At the PBEsol (partly with r2SCAN force constants) + T-matrix and Boltzmann transport level, a zirconium-on-carbon substitution (ZrC) in 4H-silicon carbide in P6_3mc (4H, C(k) site, q = +1, 1 unpaired electron, off-center Zr, phonon-carrier scattering neglected, directionally averaged) (remark: the same calculation in r2SCAN missed its lab check on dopants that give free carriers; the defect's scattering is probably a little low; leaves out scattering by the defect's spin or reorientation; from a small supercell, whose images affect the defect strongly) shows a lattice thermal conductivity at 300 K (1e17 defects/cm³) of 420 W/(m K), a lattice thermal conductivity at 300 K (1e18 defects/cm³) of 384 W/(m K), a lattice thermal conductivity at 300 K (1e19 defects/cm³) of 266 W/(m K) and a lattice thermal conductivity at 300 K (1e20 defects/cm³) of 123 W/(m K).